Relaxed structures from a DFT study of interstitial He at the 90° Shockley partial in Si (Fd-3m)

They can include metastable forms and reference structures, such as a clean host or a free molecule. Learned potentials proposed many of the starting structures, and made any amorphous part.

The defect in the dipole's cell (HeSi576), relaxed in r2SCAN:
577
Lattice="18.8433 -18.9121 -0.0004 21.0148 18.9121 -0.0003 0 0 15.3992" pbc="T T T"
Si 16.458 -12.986 0.049
Si 23.084 -12.992 0.044
Si 18.673 -12.2 0.041
Si 25.256 -12.159 0.035
Si 11.931 -9.845 0.033
Si 14.17 -9.045 0
Si 9.705 -5.784 0.048
Si 30.72 5.801 0.045
Si 26.255 9.061 -0.001
Si 28.494 9.864 0.032
Si 15.169 12.169 0.035
Si 21.752 12.213 0.041
Si 17.34 13.004 0.045
Si 21.009 -16.151 0.104
Si 16.559 -15.346 0.094
Si 7.474 -6.651 0.052
Si 9.694 -3.369 0.069
Si 31.775 -2.885 0.129
Si 5.064 -2.747 0.111
Si 35.363 2.76 0.108
Si 8.648 2.896 0.128
Si 30.731 3.384 0.065
Si 4.341 3.568 0.103
Si 32.951 6.668 0.052
Si 23.967 13 0.05
Si 17.239 15.357 0.104
Si 23.868 15.359 0.096
Si 19.416 16.164 0.106
Si 37.941 -0.391 0.199
Si 2.479 0.404 0.197
Si 4.737 -0.391 0.263
Si 35.682 0.404 0.265
Si 31.332 -0.606 0.535
Si 9.089 0.618 0.534
Si 29.062 -0.619 1.428
Si 11.359 0.628 1.422
Si 15.744 -0.394 1.687
Si 22.415 -0.385 1.75
Si 18.006 0.397 1.749
Si 24.678 0.406 1.69
Si 26.37 -5.926 1.84
Si 26.432 -3.587 1.801
Si 13.148 -3.47 1.822
Si 19.9 -3.539 1.823
Si 28.647 -2.903 1.784
Si 15.449 -2.739 1.816
Si 22.136 -2.734 1.812
Si 18.286 2.746 1.812
Si 24.973 2.752 1.815
Si 11.777 2.909 1.782
Si 27.272 3.489 1.813
Si 13.992 3.595 1.8
Si 20.523 3.552 1.824
Si 14.055 5.933 1.84
Si 15.296 -9.834 1.929
Si 21.948 -9.843 1.916
Si 28.521 -9.8 1.862
Si 17.528 -9.052 1.916
Si 24.144 -9.038 1.905
Si 30.741 -6.796 1.854
Si 17.56 -6.689 1.873
Si 24.165 -6.694 1.863
Si 19.793 -5.899 1.864
Si 13.085 -5.85 1.878
Si 20.632 5.911 1.864
Si 27.34 5.87 1.877
Si 16.26 6.704 1.863
Si 22.865 6.702 1.874
Si 9.687 6.796 1.858
Si 16.282 9.048 1.905
Si 22.898 9.065 1.917
Si 11.906 9.802 1.86
Si 25.13 9.849 1.93
Si 18.477 9.856 1.916
Si 17.699 -16.14 2.026
Si 19.895 -15.347 2.021
Si 13.095 -13.012 1.982
Si 19.788 -12.992 1.972
Si 15.322 -12.205 1.968
Si 21.985 -12.198 1.963
Si 10.816 -9.019 1.959
Si 10.828 -6.615 1.96
Si 32.916 -5.982 1.966
Si 6.317 -5.884 1.984
Si 32.855 -3.65 2.041
Si 6.243 -3.512 2.023
Si 34.984 -2.755 2.039
Si 8.464 -2.647 2.03
Si 31.968 2.662 2.022
Si 5.438 2.768 2.039
Si 34.188 3.527 2.018
Si 7.567 3.659 2.04
Si 7.508 5.991 1.966
Si 29.598 6.641 1.954
Si 29.61 9.043 1.957
Si 18.44 12.21 1.963
Si 25.105 12.22 1.97
Si 20.637 13.005 1.972
Si 20.531 15.361 2.022
Si 22.729 16.153 2.029
Si 1.409 -0.399 2.116
Si 39.015 0.412 2.115
Si 34.611 -0.408 2.216
Si 5.804 0.422 2.212
Si 8.084 -0.31 2.393
Si 32.325 0.319 2.404
Si 12.374 -0.303 3.417
Si 28.053 0.318 3.425
Si 25.756 -0.392 3.591
Si 14.668 0.406 3.587
Si 29.654 -3.765 3.726
Si 16.553 -3.535 3.747
Si 23.201 -3.529 3.74
Si 18.814 -2.748 3.744
Si 25.423 -2.738 3.715
Si 12.024 -2.644 3.739
Si 19.082 -0.397 3.68
Si 21.338 0.41 3.68
Si 14.999 2.749 3.716
Si 28.408 2.678 3.719
Si 21.61 2.761 3.744
Si 17.221 3.54 3.74
Si 23.873 3.548 3.748
Si 10.774 3.757 3.733
Si 18.64 -9.839 3.847
Si 25.225 -9.827 3.834
Si 27.422 -9.053 3.789
Si 14.174 -9.039 3.85
Si 20.854 -9.047 3.836
Si 14.2 -6.66 3.808
Si 20.885 -6.689 3.793
Si 27.424 -6.734 3.769
Si 29.646 -6.067 3.766
Si 16.455 -5.897 3.793
Si 23.099 -5.887 3.783
Si 17.325 5.897 3.783
Si 23.973 5.912 3.794
Si 10.78 6.062 3.771
Si 13 6.738 3.769
Si 19.54 6.701 3.794
Si 26.228 6.677 3.809
Si 13.003 9.058 3.79
Si 19.571 9.06 3.836
Si 15.199 9.835 3.835
Si 21.786 9.853 3.847
Si 16.563 -15.344 3.942
Si 16.459 -12.984 3.899
Si 23.083 -12.993 3.894
Si 18.674 -12.199 3.89
Si 25.256 -12.161 3.885
Si 11.936 -9.836 3.883
Si 7.474 -6.652 3.903
Si 9.705 -5.784 3.898
Si 9.694 -3.369 3.918
Si 30.758 3.425 3.9
Si 30.729 5.825 3.888
Si 32.96 6.68 3.9
Si 26.256 9.058 3.851
Si 28.495 9.861 3.883
Si 15.168 12.169 3.886
Si 21.752 12.213 3.891
Si 17.34 13.004 3.895
Si 23.968 13 3.9
Si 23.868 15.36 3.946
Si 21.007 -16.151 3.955
Si 31.776 -2.892 3.981
Si 5.065 -2.747 3.961
Si 37.944 -0.391 4.046
Si 2.479 0.403 4.048
Si 35.369 2.764 3.955
Si 8.648 2.896 3.978
Si 4.34 3.567 3.953
Si 17.239 15.356 3.953
Si 19.416 16.164 3.955
Si 4.737 -0.392 4.114
Si 35.688 0.406 4.111
Si 31.311 -0.622 4.396
Si 9.09 0.618 4.383
Si 29.015 -0.694 5.277
Si 11.36 0.628 5.272
Si 15.744 -0.394 5.537
Si 24.675 0.404 5.54
Si 26.41 -3.605 5.65
Si 28.629 -2.96 5.629
Si 22.413 -0.385 5.599
Si 18.006 0.396 5.599
Si 11.777 2.91 5.632
Si 13.992 3.595 5.649
Si 28.521 -9.8 5.712
Si 30.738 -6.792 5.708
Si 17.561 -6.687 5.723
Si 24.157 -6.703 5.713
Si 13.085 -5.85 5.728
Si 19.794 -5.898 5.714
Si 26.361 -5.939 5.69
Si 13.148 -3.47 5.672
Si 19.901 -3.539 5.673
Si 15.449 -2.739 5.666
Si 22.136 -2.735 5.662
He 29.791 1.613 5.694
Si 18.287 2.745 5.661
Si 24.979 2.75 5.665
Si 27.283 3.48 5.672
Si 20.523 3.551 5.673
Si 14.055 5.933 5.69
Si 20.632 5.911 5.714
Si 27.344 5.862 5.729
Si 16.26 6.704 5.713
Si 22.865 6.702 5.724
Si 9.687 6.796 5.708
Si 11.905 9.805 5.713
Si 13.103 -12.996 5.833
Si 19.787 -12.993 5.822
Si 15.328 -12.196 5.819
Si 21.984 -12.2 5.813
Si 15.3 -9.828 5.779
Si 21.945 -9.847 5.766
Si 10.816 -9.02 5.81
Si 17.531 -9.049 5.767
Si 24.14 -9.044 5.755
Si 10.827 -6.616 5.811
Si 32.916 -5.984 5.817
Si 6.317 -5.884 5.834
Si 7.508 5.991 5.816
Si 29.601 6.635 5.809
Si 16.281 9.048 5.755
Si 29.611 9.039 5.81
Si 22.898 9.065 5.767
Si 25.13 9.849 5.78
Si 18.477 9.856 5.766
Si 18.439 12.21 5.813
Si 25.105 12.22 5.819
Si 20.637 13.005 5.822
Si 17.696 -16.14 5.878
Si 19.893 -15.348 5.872
Si 32.857 -3.653 5.892
Si 6.243 -3.512 5.873
Si 34.984 -2.756 5.887
Si 8.464 -2.648 5.88
Si 32.011 2.708 5.875
Si 5.438 2.768 5.889
Si 34.219 3.549 5.874
Si 7.567 3.659 5.89
Si 20.531 15.361 5.872
Si 22.729 16.153 5.879
Si 1.408 -0.399 5.966
Si 39.014 0.412 5.965
Si 34.616 -0.408 6.057
Si 5.804 0.422 6.062
Si 8.085 -0.31 6.243
Si 32.343 0.344 6.231
Si 12.374 -0.303 7.267
Si 28.011 0.277 7.279
Si 25.728 -0.409 7.449
Si 14.668 0.406 7.437
Si 19.082 -0.398 7.53
Si 21.337 0.409 7.531
Si 27.422 -9.052 7.64
Si 20.882 -6.691 7.644
Si 27.424 -6.733 7.62
Si 29.645 -6.06 7.624
Si 16.453 -5.899 7.644
Si 23.096 -5.891 7.633
Si 29.65 -3.757 7.588
Si 16.552 -3.537 7.597
Si 23.195 -3.536 7.592
Si 25.415 -2.751 7.57
Si 18.813 -2.749 7.594
Si 12.024 -2.644 7.589
Si 28.384 2.644 7.608
Si 14.999 2.749 7.566
Si 21.61 2.761 7.593
Si 17.221 3.54 7.59
Si 23.873 3.548 7.596
Si 10.774 3.757 7.583
Si 17.325 5.897 7.632
Si 23.973 5.912 7.643
Si 10.78 6.062 7.621
Si 13 6.738 7.619
Si 19.54 6.701 7.643
Si 13.003 9.058 7.64
Si 23.083 -12.992 7.745
Si 18.674 -12.2 7.741
Si 25.256 -12.16 7.735
Si 11.932 -9.843 7.734
Si 18.639 -9.84 7.697
Si 25.226 -9.827 7.685
Si 14.171 -9.043 7.7
Si 20.853 -9.049 7.686
Si 14.198 -6.663 7.658
Si 9.705 -5.784 7.748
Si 30.722 5.803 7.748
Si 26.228 6.677 7.656
Si 19.571 9.06 7.686
Si 26.256 9.058 7.7
Si 15.199 9.834 7.685
Si 21.785 9.853 7.697
Si 28.495 9.861 7.733
Si 15.168 12.168 7.737
Si 21.752 12.213 7.741
Si 17.34 13.004 7.744
Si 23.967 13 7.75
Si 21.007 -16.151 7.805
Si 16.564 -15.344 7.798
Si 16.459 -12.985 7.751
Si 7.474 -6.652 7.753
Si 9.694 -3.369 7.768
Si 31.771 -2.877 7.822
Si 5.065 -2.747 7.811
Si 35.37 2.764 7.816
Si 8.648 2.896 7.828
Si 30.736 3.391 7.769
Si 4.34 3.567 7.803
Si 32.953 6.671 7.753
Si 17.239 15.357 7.802
Si 23.868 15.36 7.795
Si 19.416 16.164 7.805
Si 37.941 -0.391 7.896
Si 2.479 0.403 7.898
Si 4.737 -0.392 7.964
Si 35.683 0.405 7.96
Si 31.33 -0.594 8.224
Si 9.089 0.618 8.233
Si 29.059 -0.624 9.127
Si 11.36 0.628 9.122
Si 15.744 -0.395 9.387
Si 18.006 0.396 9.449
Si 24.665 0.404 9.396
Si 26.37 -5.927 9.541
Si 26.431 -3.589 9.502
Si 13.148 -3.471 9.522
Si 19.898 -3.541 9.524
Si 28.647 -2.906 9.486
Si 15.449 -2.74 9.516
Si 22.133 -2.736 9.514
Si 22.406 -0.386 9.453
Si 18.286 2.745 9.511
Si 24.968 2.749 9.518
Si 11.777 2.91 9.482
Si 27.267 3.483 9.53
Si 13.992 3.595 9.499
Si 20.523 3.551 9.522
Si 14.055 5.933 9.539
Si 15.295 -9.835 9.63
Si 21.947 -9.844 9.616
Si 28.521 -9.8 9.562
Si 17.527 -9.052 9.617
Si 24.143 -9.039 9.605
Si 30.739 -6.792 9.56
Si 17.559 -6.69 9.574
Si 24.164 -6.695 9.563
Si 13.085 -5.851 9.579
Si 19.792 -5.9 9.564
Si 20.632 5.911 9.563
Si 27.339 5.865 9.578
Si 16.26 6.704 9.562
Si 22.865 6.702 9.573
Si 9.687 6.797 9.558
Si 16.282 9.048 9.605
Si 22.898 9.065 9.616
Si 11.905 9.804 9.563
Si 25.13 9.849 9.629
Si 18.477 9.856 9.616
Si 17.699 -16.14 9.73
Si 19.895 -15.348 9.723
Si 13.094 -13.012 9.683
Si 19.788 -12.992 9.672
Si 15.321 -12.205 9.669
Si 21.985 -12.198 9.663
Si 10.815 -9.021 9.66
Si 10.827 -6.617 9.661
Si 32.914 -5.978 9.664
Si 6.317 -5.884 9.683
Si 32.852 -3.644 9.736
Si 6.243 -3.512 9.723
Si 34.983 -2.755 9.737
Si 8.464 -2.648 9.73
Si 31.963 2.665 9.728
Si 5.439 2.768 9.738
Si 34.184 3.528 9.723
Si 7.568 3.66 9.74
Si 7.508 5.991 9.667
Si 29.597 6.634 9.66
Si 29.61 9.038 9.66
Si 18.439 12.21 9.663
Si 25.105 12.22 9.669
Si 20.637 13.005 9.672
Si 20.531 15.361 9.722
Si 22.728 16.153 9.728
Si 1.407 -0.399 9.816
Si 39.013 0.411 9.815
Si 34.616 -0.408 9.91
Si 5.804 0.422 9.912
Si 8.084 -0.31 10.093
Si 32.334 0.325 10.09
Si 12.374 -0.304 11.117
Si 28.047 0.312 11.12
Si 25.752 -0.397 11.29
Si 14.668 0.406 11.287
Si 29.651 -3.751 11.436
Si 16.551 -3.538 11.447
Si 23.202 -3.53 11.441
Si 18.812 -2.75 11.445
Si 25.424 -2.74 11.417
Si 12.024 -2.645 11.439
Si 19.079 -0.399 11.382
Si 21.333 0.409 11.383
Si 14.999 2.749 11.415
Si 28.399 2.654 11.44
Si 21.607 2.761 11.445
Si 17.221 3.54 11.44
Si 23.868 3.549 11.449
Si 10.774 3.757 11.432
Si 18.639 -9.84 11.547
Si 25.226 -9.826 11.535
Si 27.423 -9.051 11.49
Si 20.854 -9.048 11.536
Si 14.198 -6.665 11.508
Si 20.884 -6.689 11.494
Si 27.425 -6.731 11.47
Si 29.645 -6.056 11.472
Si 16.452 -5.9 11.494
Si 23.099 -5.887 11.483
Si 17.325 5.897 11.482
Si 23.971 5.912 11.493
Si 10.781 6.062 11.471
Si 13 6.738 11.469
Si 19.54 6.701 11.493
Si 26.226 6.678 11.507
Si 13.003 9.058 11.49
Si 19.571 9.06 11.535
Si 26.255 9.059 11.55
Si 15.198 9.837 11.534
Si 21.785 9.853 11.546
Si 16.557 -15.346 11.646
Si 16.457 -12.987 11.6
Si 23.084 -12.992 11.594
Si 18.673 -12.2 11.591
Si 25.256 -12.159 11.585
Si 11.93 -9.846 11.583
Si 14.169 -9.045 11.55
Si 7.474 -6.652 11.603
Si 9.705 -5.785 11.598
Si 9.694 -3.369 11.618
Si 30.729 3.383 11.616
Si 30.719 5.8 11.596
Si 32.95 6.667 11.602
Si 28.494 9.861 11.583
Si 15.167 12.171 11.584
Si 21.752 12.213 11.591
Si 17.34 13.004 11.594
Si 23.967 13 11.599
Si 23.868 15.36 11.645
Si 21.009 -16.151 11.655
Si 31.775 -2.885 11.677
Si 5.064 -2.747 11.66
Si 37.942 -0.391 11.746
Si 2.478 0.403 11.747
Si 35.36 2.761 11.66
Si 8.648 2.897 11.677
Si 4.341 3.568 11.653
Si 17.238 15.357 11.652
Si 19.415 16.164 11.655
Si 4.736 -0.391 11.813
Si 35.684 0.404 11.812
Si 31.331 -0.606 12.083
Si 9.09 0.619 12.083
Si 29.061 -0.619 12.975
Si 11.36 0.628 12.971
Si 15.743 -0.395 13.237
Si 24.677 0.405 13.24
Si 28.647 -2.901 13.333
Si 22.414 -0.385 13.3
Si 18.004 0.396 13.3
Si 11.777 2.909 13.331
Si 13.992 3.595 13.348
Si 28.521 -9.799 13.412
Si 30.739 -6.79 13.408
Si 17.56 -6.69 13.423
Si 24.165 -6.694 13.413
Si 13.084 -5.852 13.428
Si 19.793 -5.899 13.414
Si 26.37 -5.925 13.39
Si 26.432 -3.587 13.35
Si 13.148 -3.471 13.372
Si 19.9 -3.54 13.373
Si 15.448 -2.74 13.366
Si 22.137 -2.734 13.362
Si 18.285 2.745 13.362
Si 24.974 2.751 13.366
Si 27.275 3.483 13.371
Si 20.52 3.552 13.374
Si 14.055 5.932 13.389
Si 20.631 5.911 13.414
Si 27.34 5.864 13.427
Si 16.26 6.704 13.412
Si 22.864 6.702 13.423
Si 9.687 6.797 13.407
Si 11.905 9.806 13.413
Si 13.093 -13.014 13.532
Si 19.788 -12.992 13.521
Si 15.32 -12.207 13.518
Si 21.985 -12.198 13.513
Si 15.295 -9.836 13.479
Si 21.948 -9.844 13.466
Si 17.527 -9.053 13.466
Si 10.814 -9.022 13.509
Si 24.144 -9.038 13.455
Si 10.827 -6.617 13.51
Si 32.916 -5.98 13.516
Si 6.316 -5.883 13.533
Si 7.509 5.991 13.516
Si 29.597 6.632 13.508
Si 16.282 9.049 13.454
Si 29.61 9.037 13.509
Si 22.897 9.066 13.466
Si 18.477 9.856 13.466
Si 25.129 9.85 13.479
Si 18.439 12.21 13.513
Si 25.105 12.221 13.518
Si 20.637 13.005 13.522
Si 17.697 -16.14 13.577
Si 19.894 -15.348 13.571
Si 32.855 -3.648 13.59
Si 6.243 -3.512 13.572
Si 34.984 -2.756 13.588
Si 8.464 -2.647 13.58
Si 31.959 2.661 13.577
Si 5.439 2.769 13.588
Si 34.181 3.526 13.571
Si 7.568 3.66 13.59
Si 20.53 15.361 13.572
Si 22.728 16.153 13.578
Si 1.407 -0.399 13.666
Si 39.013 0.411 13.666
Si 34.617 -0.409 13.761
Si 5.804 0.422 13.762
Si 8.085 -0.31 13.942
Si 32.336 0.323 13.942
Si 12.373 -0.303 14.966
Si 28.049 0.313 14.971
Si 25.754 -0.395 15.14
Si 14.667 0.406 15.137
Si 19.083 -0.398 15.23
Si 21.338 0.41 15.231
Si 27.423 -9.051 15.339
Si 20.885 -6.689 15.343
Si 27.425 -6.731 15.319
Si 29.645 -6.054 15.32
Si 16.453 -5.9 15.343
Si 23.1 -5.886 15.333
Si 29.65 -3.749 15.283
Si 16.552 -3.537 15.296
Si 23.203 -3.529 15.291
Si 18.813 -2.749 15.294
Si 25.426 -2.739 15.267
Si 12.024 -2.644 15.289
Si 14.998 2.749 15.266
Si 28.401 2.656 15.286
Si 21.609 2.761 15.294
Si 17.22 3.541 15.29
Si 23.87 3.55 15.296
Si 10.774 3.757 15.282
Si 17.325 5.897 15.332
Si 23.972 5.913 15.343
Si 10.781 6.061 15.32
Si 13.001 6.736 15.318
Si 19.539 6.701 15.343
Si 13.004 9.056 15.338
Si 18.64 -9.84 15.396
Si 25.227 -9.825 15.384
Si 20.854 -9.047 15.385
Si 14.198 -6.664 15.357
Si 26.226 6.68 15.356
Si 19.571 9.06 15.386
Si 15.199 9.835 15.384
Si 21.785 9.853 15.397
